First-principles data

| Crystal | Space group | System | Method | Remark | Migration volume ΔVm = ∂Em/∂P [Å^3] | Strain derivative of the migration barrier for biaxial strain in the (001) plane (tensile positive) [meV/%] | Smallest signed change in migration barrier per unit tensile strain over all orientations, uniaxial stress along [110] [meV/%] | (∂Em/∂ε)_max over orientations, uniaxial stress along [110], tension positive [meV/%] |
|---|---|---|---|---|---|---|---|---|
| zinc-blende InP | F-43m | Ca migration by the interstitial mechanism, path: the lowest for long-range travel, charge +2 | HSE06 | a rival form or path lies close; the same calculation in r2SCAN missed its lab check | 3.1 | -12 | -43 | 31 |